{"formula": "bare monoclinic HfO2(001)", "case": "surface Hf atom (bonded to 6 O, and to F of the adsorbate; 1.2 Å below the adsorbate-free surface's top heavy atom) beside intact adsorbed hexafluorobutadiene, coverage 0.95 per nm²", "xc": "r2SCAN on r2SCAN+rVV10 geometries", "remark": "the surface is metastable, as it has a lower form; at best metastable, as a reacted form is lower; a bond of the surface opens", "Hf Bader charge (ground state) [e]": 2.64, "QTAIM charge of Hf in the presence of the core hole, including the hole's charge [e]": 2.79}
{"formula": "non-crystalline Ga-Zn oxide of metal composition Ga:Zn = 2:1", "case": "Zn atom (bonded to 4 O; 3.93 Å from the defect) at interstitial H (charge +1; as a hydroxyl; nearest metals Ga at 2.3 Å, Zn at 2.6 Å, Zn at 2.6 Å, Ga at 3.0 Å and Zn at 3.3 Å)", "xc": "HSE06 on r2SCAN geometries", "remark": "such values missed their lab check; a learned potential made the glass", "⁶⁷Zn quadrupolar coupling constant C_Q [MHz]": 24.6}
{"formula": "β-gallium sesquioxide", "case": "native O interstitial complexed with substitutional Si on the Ga site, charge +1, at a 4-fold site of Ga and a 3-fold site of O, Cs symmetry, atom: the defect's O, with 1 O and 1 Si as neighbours", "xc": "r²SCAN", "∠O–O–Si [deg]": 97}
{"formula": "Si–C bond scission by water in the low-k SiOCH cluster model SiF3–CH3 under aqueous conditions", "case": "1 further explicit water, in pure water, associative path", "xc": "r2SCAN-D4/SMD//B3LYP-D4", "remark": "this method missed its lab check; a structure keeps a stray imaginary mode", "first transition-state free energy referenced to the reactants at infinite separation (silicon–oxygen bond formation, 25 °C) [kJ/mol]": 32.6}
{"formula": "near-interface arsenic vacancy in the Al2O3/In-terminated InAs(001) stack", "case": "2.0 Å into the InAs from interface 1, the upper cation-terminated (001) face of InAs against Al2O3, at a site bonded to 4 In, Fermi level at the VBM of InAs, against grey As", "xc": "r²SCAN", "remark": "one site in one model; includes a wider rearrangement of the stack; the defect moves or rebonds away from this site; not converged with the cell's size; not checked against measurements", "ΔH_f (q = +2) [eV]": 1.12}
{"formula": "O-covered Ir(111) (0.25 ML, fcc sites, 2×2)", "case": "surface O atom (bonded to Ir, and to Nb of the adsorbate; 0.7 Å above the adsorbate-free surface's top heavy atom) beside intact adsorbed NbCl5, coverage 0.98 per nm²", "xc": "r2SCAN+rVV10", "remark": "partly dissociated, with a bond stretched by over 18%; at best metastable, as a reacted form is lower; a bond of the surface opens", "bond length d(O-Ir) [Å]": 1.97, "O(surface)-Nb(adsorbate) bond distance [Å]": 1.80}
{"formula": "the gas-phase protolysis Si(OCH3)4 + HBr → SiBr(OCH3)3 + CH3OH", "xc": "ωB97X-D3(BJ)", "new Si–Br bond length in the first product [Å]": 2.23, "Mayer bond order of the new Si-Br bond in the first product": 1.09, "net atomic charge of Si in the first product by Hirshfeld partitioning [e]": 0.50, "interatomic distance R(H-O) of the newly created bond in the second product [Å]": 0.96, "Mayer bond order (MBO) of the newly formed H–O bond in the second product": 0.98}
{"formula": "bare diamond(100), with symmetric dimers (2×1)", "case": "C atom (in C8H23HfN4; bonded to 3 H and N; one of 7 alike) of reacted Hf(NMe2)4 (split into C8H23HfN4 (on C) and H (on C)), coverage 0.99 per nm²", "xc": "r2SCAN on r2SCAN+rVV10 geometries", "remark": "other products may be lower", "C Bader charge (ground state) [e]": 0.47, "QTAIM charge of C in the presence of the core hole, including the hole's charge [e]": -0.76, "ΔN_Bader of the adsorbate (core-hole state minus ground state, overestimates charge transfer)": 0.25, "initial-state C 1s CLS range over like atoms (max − min) [eV]": 0.61}
{"formula": "•Si≡O_3 centre near the Si(001)/SiO2 interface (model 2)", "case": "2.6 Å into the amorphous SiO2 from interface 1, total charge 0, reaction: Si• + H2O → Si-OH + H", "xc": "r2SCAN + harmonic transition-state theory", "remark": "one path at one site in one model; the bonds that change differ from those named; the products have a lower arrangement; only H's modes are counted; no tunnelling; not checked against measurements", "k_r,H/k_r,D at 125 °C": 1.3, "k_r,H/k_r,D at 400 °C": 1.4}
{"formula": "interstitial H near the interface of SiO2 on Ge(001)", "case": "2.4 Å into the amorphous SiO2 from interface 2, bonded to 1 O at charge +1, bonded to 1 H at charge -1", "xc": "TASK", "remark": "one site in one model; one charge is only metastable; the defect moves or rebonds away from this site; the same calculation in HSE06 missed its lab check", "defect level (0/-1) above E_V of germanium [eV]": -0.23}
{"formula": "bare (110) face of InP", "case": "surface P atom (bonded to 3 In, and to Al of the adsorbate; 0.1 Å below the adsorbate-free surface's top heavy atom; one of 2 alike) beside the adsorbed product of the step AlMe3 → AlMe2* + Me*, coverage 0.68 per nm²", "xc": "r2SCAN+rVV10", "remark": "the product may have lower forms", "min. P-In bond distance [Å]": 2.50, "longest P–In bond length [Å]": 2.72, "P(surface)-Al(adsorbate) bond distance [Å]": 2.48}
{"formula": "beta-trisilicon tetranitride", "sg": "P63/m", "case": "Si on the N site complexed with substitutional B on the Si site, on the N site with 3 Si neighbours at a mean 1.73 Å, net spin 0 μB at charge 0 and 1 μB at charge -1", "xc": "r²SCAN", "remark": "the same atoms are lower as another defect; one charge is never the lowest (negative U); such barriers missed their lab check, and real ones can be far lower", "classical electron trapping barrier from configuration-coordinate potential energy curves, defect charge 0 before capture [eV]": 0.00, "electron capture barrier from Marcus theory (initial charge state 0) [eV]": 0.01}
{"formula": "non-crystalline In–Ga–Zn oxide with [In]:[Ga]:[Zn] = 3:1:1", "case": "Ga atom (neighbours O at 1.88, 1.99, 2.03 and 2.06 Å; H at 1.58 Å; nearest metal Zn at 2.92 Å; 1.58 Å from the defect) at an O vacancy holding one H (charge +1; as H on metal; the missing O was bonded to 1 In and 2 Ga; nearest metals Ga at 1.9 Å, Ga at 2.2 Å, In at 2.8 Å, In at 3.4 Å and In at 3.5 Å)", "xc": "LAK on r2SCAN geometries", "remark": "such values missed their lab check; a learned potential made the glass", "⁷¹Ga quadrupolar coupling constant C_Q [MHz]": -32.2, "quadrupole asymmetry parameter η": 0.42}
{"formula": "interstitial H near the interfaces of ZrO2 on an interfacial SiO2 layer on Si(001)", "case": "2.4 Å into the amorphous ZrO2 from interface 2, the first interface of SiO2 with ZrO2, bonded to 1 O at charge +1, bonded to 2 Zr at charge -1", "xc": "HISS", "remark": "one site in one model; the H stays a proton, with its electrons on the stack's own atoms; not converged with the cell's size; the same calculation in HSE06 missed its lab check", "disproportionation energy U_eff for 2 D^q → D^(q+1) + D^(q−1), q = 0 [eV]": -1.12}
{"formula": "sliding vdW homobilayer of GaS (0° twist, initial stacking AbbA BccB, final stacking AbbA CaaC)", "case": "under a vertical pressure of 1 GPa, sites lettered from the bottom, anions in capitals", "xc": "DFT-LDA", "remark": "not checked against measurements", "2D elastic stiffness constant C11 of the monolayer [N/m]": 94.0, "2D elastic stiffness constant C12 of the monolayer [N/m]": 22.5}
{"formula": "V-doped SiGe (F-43m, 6.25% of Si sites substituted, 1.5×10²¹ cm⁻³)", "case": "ordered alloy, periodic array of neutral dopants, at the undoped r2SCAN lattice, no spin-orbit coupling", "xc": "HSE06 on r2SCAN geometries", "remark": "not checked against measurements; its carriers are neither clearly free nor bound; the valence band edge is ill-defined", "majority-spin VB edge shift (doped − undoped), lowest split level [eV]": -0.304, "spectral weight of the lowest component of the split valence band maximum in the majority-spin channel [%]": 80, "dopant-induced shift ΔE of the second-lowest sublevel of the majority-spin valence-band edge [eV]": 2.126, "majority-spin spectral weight of the second-lowest level of the split valence band edge [%]": 12}
{"formula": "hydrogen-terminated silicon (100)-(2×1) with one hydrogen atom at each end of every dimer", "case": "band of the C-H stretch of CH bonded to two C (2 modes per cell) at the reacting site after the step Si-H* + Ir(acac)3 → Si-Ir(acac)2* + Hacac, 1.2 nm² cell", "xc": "GGA-PBEsol", "remark": "the product may have lower forms", "intensity-weighted ⟨ν̃_harm⟩ [cm-1]": 3106}
{"formula": "non-crystalline Ga-Zn oxide of metal composition Ga:Zn = 5:1", "case": "O atom (bonded to 2 Ga and 1 Zn at 1.83 to 1.94 Å), defect-free, quenched sample 4", "xc": "r²SCAN", "remark": "such values missed their lab check; a learned potential made the glass", "C_Q (e²qQ/h) of ¹⁷O [MHz]": 4.80, "quadrupole asymmetry parameter η": 0.60}
{"formula": "bare rutile SnO2(110)", "case": "ordered monolayer of the phosphonic acid C11H23O3P (R-PO(OH)2 → RPO3H* + H*, R = undec-10-enyl, H* on a surface anion)", "xc": "BEEF-vdW on rev-vdW-DF2 geometries", "remark": "not checked against measurements; sensitive to the slab's thickness; a small difference, which magnifies errors; at one density or more, a proton has passed between the heads, so the equation gives their average form; at one density or more, protons moved, so the layer isn't quite the equation's product", "differential reaction energy per molecule from 2.33 to 3.11 molecules/nm² (negative = favorable) [eV]": -2.4}
{"formula": "gallium mononitride", "case": "substitutional Mg on the Ga site complexed with substitutional Li on the Ga site, net spin 1 μB at charge -2 and 0 μB at charge -3", "xc": "HSE", "remark": "the pair isn't bound at some charges; such values missed their lab check", "ΔE_rel at q = -2, initial geometry q = -3 [eV]": 0.67, "HR factor, q = -2, starting at the q = -3 geometry": 15, "effective phonon energy at charge -2, -2/-3 configuration coordinate [meV]": 39, "ΔE_rel at q = -3, initial geometry q = -2 [eV]": 0.79, "HR factor, q = -3, starting at the q = -2 geometry": 16, "effective phonon energy at charge -3, -2/-3 configuration coordinate [meV]": 46}
{"formula": "amorphous In-Ga oxide (In:Ga = 1:2)", "case": "O atom (bonded to 3 In and 1 Ga; 3.74 Å from the defect) at an O vacancy (charge +2; the missing O was bonded to 2 In and 1 Ga; nearest metals Ga at 2.2 Å, In at 2.5 Å, Ga at 2.5 Å, In at 2.9 Å and In at 3.5 Å)", "xc": "LAK on r2SCAN geometries", "remark": "such values missed their lab check; a learned potential made the glass; the sign means little, as η is near 1", "C_Q (e²qQ/h) of ¹⁷O [MHz]": 2.09}
{"formula": "InN (space group P63mc) with 1.39% Sn occupancy of the In sites (4.5×10²⁰ Sn atoms per cm³)", "case": "periodic array of neutral dopants, at the undoped r2SCAN lattice, no spin-orbit coupling", "xc": "TASK on r2SCAN geometries", "remark": "the same calculation in HSE06 missed its lab check", "calculated E_g(doped) − E_g(undoped), taken between host-like band edges [eV]": -0.033}
{"formula": "non-crystalline In–Ga–Zn oxide with [In]:[Ga]:[Zn] = 1:3:6", "case": "O atom (bonded to 1 Ga and 3 Zn; 2.83 Å from the defect) at an O vacancy holding one H (charge -1; as H on metal; the missing O was bonded to 1 In, 1 Ga and 2 Zn; nearest metals Zn at 1.6 Å, Zn at 1.8 Å, Ga at 2.2 Å, In at 2.3 Å and Zn at 2.6 Å)", "xc": "LAK on r2SCAN geometries", "remark": "such values missed their lab check; a learned potential made the glass; it may ionize in a larger cell; metals trap two of the electrons, and in HSE06 such forms are almost never as stable as charge +1", "C_Q (e²qQ/h) of ¹⁷O [MHz]": 3.05}
{"formula": "InGaZnO4 (amorphous, low density, 4.75 g/cm³)", "case": "O atom (bonded to 2 In, 1 Ga and 1 Zn; 3.21 Å from the defect) at an O vacancy holding one H (charge +1; as H on metal; the missing O was bonded to 2 In and 1 Ga; nearest metals Ga at 1.7 Å, In at 2.2 Å, In at 2.3 Å, Ga at 3.0 Å and Zn at 3.1 Å)", "xc": "r²SCAN", "remark": "not checked against measurements; a learned potential made the glass; without the cell's charged background, about 0.2 eV higher per unit of positive charge; with the core hole its sign may differ", "initial-state contribution to the O 1s binding energy shift from the average over O atoms in the defect-free film [eV]": 0.41, "change in the atom's initial-state O 1s binding energy on introducing the defect [eV]": 0.11}